- amorphous-phase InGaZnO4, O atom (bonded to 3 In; 3.77 Å from the defect) at interstitial H (charge -1; as a hydroxyl; nearest metals Ga at 2.3 Å, In at 2.8 Å, In at 2.9 Å, In at 3.2 Å and In at 3.3 Å): LAK on r²SCAN geometries (remark: such values missed their lab check; a learned potential made the glass; it may ionize in a larger cell; metals trap two of the electrons, and in HSE06 such forms are almost never as stable as charge +1) C_Q (e²qQ/h) of ¹⁷O 4.43 MHz